Simulation summary

orthorhombic ZnSiN2 in Pna2_1 | PET-MAD-S 1.6+D3(BJ) (machine-learned potential) | volume: 10.2 Å³ per atom
InAgI2, 2D slab, +0.8% uniaxial strain along the shortest lattice vector | PBE (remark: doubtful: the k-points may have missed a band edge, or a crossing of bands) | mean electron effective mass: 0.60 electron masses